Computed values

Calculations on the bimolecular gas-phase addition step H₂S + WOCl₄ → W(OH)(SH)Cl₄ with transition-state theory with Eckart tunneling on r2SCAN-D4//ωB97X-D3(BJ) (remark: not checked against measurements; may be far slower at low pressure) yield a common logarithm of the high-pressure limiting rate coefficient in cm³ molecule⁻¹ s⁻¹ at 100 °C of -25.8, a common logarithm of the high-pressure limiting rate coefficient in cm³ molecule⁻¹ s⁻¹ at 200 °C of -23.3, a common logarithm of the high-pressure limiting rate coefficient in cm³ molecule⁻¹ s⁻¹ at 300 °C of -21.6 and a common logarithm of the high-pressure limiting rate coefficient in cm³ molecule⁻¹ s⁻¹ at 400 °C of -20.3.

With transition-state theory with Eckart tunneling on PW6B95-D3(BJ)//ωB97X-D3(BJ), we obtain for the protonolysis reaction Ti(CH₃)Cl₃(g) + HI(g) → TiCl₃I(g) + CH₄(g) (remark: the same calculation in ωB97M-V missed its lab check on rates) a common logarithm of the high-pressure limiting rate coefficient in cm³ molecule⁻¹ s⁻¹ at 100 °C of -21.9, a common logarithm of the high-pressure limiting rate coefficient in cm³ molecule⁻¹ s⁻¹ at 200 °C of -20.2, a common logarithm of the high-pressure limiting rate coefficient in cm³ molecule⁻¹ s⁻¹ at 300 °C of -19.0 and a common logarithm of the high-pressure limiting rate coefficient in cm³ molecule⁻¹ s⁻¹ at 400 °C of -18.2.

Calculations on the gas-phase protolysis GeH2Cl2 + H2 → GeH3Cl + HCl with transition-state theory with Eckart tunneling on CCSD(T)//ωB97X-D3(BJ) (remark: the same calculation in ωB97M-V missed its lab check on rates; its basis overbinds saddles with such heavy atoms, so the barrier is probably too low) yield a common logarithm of the high-pressure limiting rate coefficient in cm³ molecule⁻¹ s⁻¹ at 100 °C of -41.8, a common logarithm of the high-pressure limiting rate coefficient in cm³ molecule⁻¹ s⁻¹ at 200 °C of -35.5, a common logarithm of the high-pressure limiting rate coefficient in cm³ molecule⁻¹ s⁻¹ at 300 °C of -31.3 and a common logarithm of the high-pressure limiting rate coefficient in cm³ molecule⁻¹ s⁻¹ at 400 °C of -28.4.

With transition-state theory with Eckart tunneling on ωB97M-V//ωB97X-D3(BJ), we obtain for the protonolysis reaction Al(CH₃)₂Cl(g) + CH₃CH₂OH(g) → Al(CH₃CH₂O)(CH₃)Cl(g) + CH₄(g) (remark: this method missed its lab check on rates; overstated, as the saddle lies below the reactants) a common logarithm of the high-pressure limiting rate coefficient in cm³ molecule⁻¹ s⁻¹ at 100 °C of -12.2, a common logarithm of the high-pressure limiting rate coefficient in cm³ molecule⁻¹ s⁻¹ at 200 °C of -12.8, a common logarithm of the high-pressure limiting rate coefficient in cm³ molecule⁻¹ s⁻¹ at 300 °C of -13.1 and a common logarithm of the high-pressure limiting rate coefficient in cm³ molecule⁻¹ s⁻¹ at 400 °C of -13.4.

With transition-state theory with Eckart tunneling on PW6B95-D3(BJ)//ωB97X-D3(BJ), we obtain for the gas-phase abstraction Rh(EtCp)(cod) + OH → Rh(cyclo[C(CHCH3)CHCHCHCH])(cod) + H2O (cod: 1,5-cyclooctadiene) (remark: not checked against measurements; overstated, as the saddle lies below the reactants) a common logarithm of the high-pressure limiting rate coefficient in cm³ molecule⁻¹ s⁻¹ at 100 °C of -9.4, a common logarithm of the high-pressure limiting rate coefficient in cm³ molecule⁻¹ s⁻¹ at 200 °C of -9.9, a common logarithm of the high-pressure limiting rate coefficient in cm³ molecule⁻¹ s⁻¹ at 300 °C of -10.3 and a common logarithm of the high-pressure limiting rate coefficient in cm³ molecule⁻¹ s⁻¹ at 400 °C of -10.6.

With transition-state theory with Eckart tunneling on PW6B95-D3(BJ)//ωB97X-D3(BJ), we obtain for the gas-phase ligand-exchange reaction SnCl₄ + BBr₃ → SnBrCl₃ + BBr₂Cl (remark: not checked against measurements; part of the path wasn't followed, so the barrier may be higher) a common logarithm of the high-pressure limiting rate coefficient in cm³ molecule⁻¹ s⁻¹ at 100 °C of -21.5, a common logarithm of the high-pressure limiting rate coefficient in cm³ molecule⁻¹ s⁻¹ at 200 °C of -20.1, a common logarithm of the high-pressure limiting rate coefficient in cm³ molecule⁻¹ s⁻¹ at 300 °C of -19.2 and a common logarithm of the high-pressure limiting rate coefficient in cm³ molecule⁻¹ s⁻¹ at 400 °C of -18.5.

With transition-state theory with Eckart tunneling on PBE0-D3(BJ)//ωB97X-D3(BJ), we obtain for the reaction of gaseous SiH(N(CH₃)₂)3 with SiH₂Cl₂ to give SiCl(N(CH₃)₂)3 and SiH₃Cl (remark: not checked against measurements; part of the path wasn't followed, so the barrier may be higher) a common logarithm of the high-pressure limiting rate coefficient in cm³ molecule⁻¹ s⁻¹ at 100 °C of -32.0, a common logarithm of the high-pressure limiting rate coefficient in cm³ molecule⁻¹ s⁻¹ at 200 °C of -28.5, a common logarithm of the high-pressure limiting rate coefficient in cm³ molecule⁻¹ s⁻¹ at 300 °C of -26.2 and a common logarithm of the high-pressure limiting rate coefficient in cm³ molecule⁻¹ s⁻¹ at 400 °C of -24.5.

Calculations on the gas-phase oxygen transfer RhH(CO)3 + N2O → RhH(O)(CO)3 + N2 with transition-state theory with Eckart tunneling on r2SCAN-D4//ωB97X-D3(BJ) (remark: the same calculation in ωB97M-V missed its lab check on rates; part of the path wasn't followed, so the barrier may be higher; a far lower saddle may exist) yield a common logarithm of the high-pressure limiting rate coefficient in cm³ molecule⁻¹ s⁻¹ at 100 °C of -38.4, a common logarithm of the high-pressure limiting rate coefficient in cm³ molecule⁻¹ s⁻¹ at 200 °C of -32.9, a common logarithm of the high-pressure limiting rate coefficient in cm³ molecule⁻¹ s⁻¹ at 300 °C of -29.3 and a common logarithm of the high-pressure limiting rate coefficient in cm³ molecule⁻¹ s⁻¹ at 400 °C of -26.7.